Computed values

At the r²SCAN level, P interstitial migration in cubic Mo₃Al in Pm3̄n (remark: not checked against measurements) shows a migration barrier for 3D diffusion without ZPE correction of 0.24 eV and a ZPE-corrected migration barrier for 3D diffusion of 0.22 eV.
According to rev-vdW-DF2, the reaction SiH3N(CH3)2* → N(CH3)2* + SiH3* on Si-terminated MnP-type RhSi(011) (axes b < a < c) precovered with 3.8 N(CH3)2 per nm² (surface cell area 1.58 nm²) (remark: this method missed its lab check on clean surfaces' barriers; the layer rearranges into a higher form than its reference, and a lower one may exist; any barrier to entering the layer is left out; only an estimate, as no saddle converged) has a saddle-point energy with respect to the gaseous reactant of -0.08 eV.
According to HSE06, Cl at the C position next to Ga at the Si position (Cl_C–Ga_Si) in 4H-silicon carbide in P6₃mc (4H polytype, charge -1, spin 1/2, on the hexagonal site of C and the hexagonal site of Si, about C1 symmetry, nucleus: C with 4 Si at 1.83 to 1.89 Å, 1.83 Å from the atom with the most spin) has an isotropic ¹³C hyperfine coupling constant of 22.5 MHz, a b(¹³C) (where A∥ = a + 2b) of 2.88 MHz, a spin density integrated over the atom's Voronoi cell of 0.034 electrons, an integrated s spin density inside the atomic PAW sphere of 0.003 electrons and a site-projected net spin of p character (PAW sphere) of 0.010 electrons.
At the HSE06 on r2SCAN geometries level, a Zn atom (neighbours O at 1.88, 1.97 and 2.10 Å; H at 1.64 Å; nearest metal Zn at 2.64 Å; 1.61 Å from the defect) at an O vacancy holding one H (charge +1; as H on metal; the missing O was bonded to 1 Ga and 3 Zn; nearest metals Zn at 1.6 Å, Ga at 2.3 Å, Zn at 2.5 Å, Ga at 3.0 Å and Zn at 3.2 Å) in amorphous In-Ga-Zn-O (In:Ga:Zn = 1:3:6) (remark: such values missed their lab check; a learned potential made the glass) shows a ⁶⁷Zn NQCC (C_Q) of 35.6 MHz and an asymmetry parameter η of the electric field gradient tensor of 0.59.
At the PBEsol level, the band of the bend of CH bonded to two C and Ru (the 5th highest in wavenumber of 6 such; 7 modes per cell) at the reacting site after the step RuCp2 → C10H9Ru* + H* (RuCp2 dissociates at a C-H bond of a ring) on clean Ru(0001) surface (cell area 1.0 nm²) (remark: not checked against measurements; the product may have lower forms) shows an absolute IR intensity A per cell (E-field perpendicular to the surface) of 5.4 km/mol.
According to r²SCAN, Cd migration by the vacancy mechanism in Ti5Si3 in P63/mcm (on Ti's site, paired with a vacancy of Ti, rich limits set by the pure elements or spontaneous vacancies, ignoring other compounds) (remark: this method missed its lab check; an upper bound; diffusion in real samples may be far faster) has a Ti-rich activation energy for diffusion via equilibrium vacancies of 5.41 eV and a Si-rich activation energy for diffusion via equilibrium vacancies of 4.11 eV.
At the LC-ωPBE-D3(BJ)/SMD//B3LYP-D4 level, hydrated HF and H₃O⁺ cleaving the Ge-Ge bond of GeH(GeH₃)(OH)-GeH₃, a cluster model of Ge (with 3 extra water molecules treated explicitly, 1 mol L⁻¹ preassembled etchant, via an associative pathway) (remark: this method missed its lab check; ωB97M-V's barriers for Ge and SiGe are far above those from measured etch rates) shows a Gibbs energy of activation at 25 °C taken as the largest increase from the reactants or any preceding minimum of 157.7 kJ/mol and a log10 of the reaction rate per bond in 1/s from the Eyring equation at 25 °C with the preassociated etchant complex at 1 M of -14.8.
According to r2SCAN + T-matrix and Boltzmann transport, Cd at the Si position (Cd_Si) in β-silicon nitride in P6₃/m (1×10²⁰ cm⁻³ of defects in the -2 charge state, neglecting phonon-carrier scattering) (remark: this method missed its lab check on dopants that give free carriers; the defect's scattering is probably a little low; this method makes the pure crystal's conductivity far too high) has a mean inverse phonon lifetime at 2 THz from defect-induced force-constant changes alone of 2.8 ns⁻¹, a mean inverse phonon lifetime at 3 THz from defect-induced force-constant changes alone of 45 ns⁻¹, a mean inverse phonon lifetime at 4 THz from defect-induced force-constant changes alone of 130 ns⁻¹, a mean inverse phonon lifetime at 6 THz from defect-induced force-constant changes alone of 300 ns⁻¹, a mean inverse phonon lifetime at 8 THz from defect-induced force-constant changes alone of 200 ns⁻¹ and a mean inverse phonon lifetime at 12 THz from defect-induced force-constant changes alone of 150 ns⁻¹.